DFT results

## B1 PY
r²SCAN results
formation energy from the elements: -1.9 eV per atom
experiment: formation enthalpy -73.7 kcal/mol, or -1.6 eV/atom (NaCl type)

## Li<sub>2</sub>O<sub>11</sub>V<sub>4</sub> (C2/m)
r²SCAN+D4 results
magnetic moment per atom: 0.0 Bohr magnetons per atom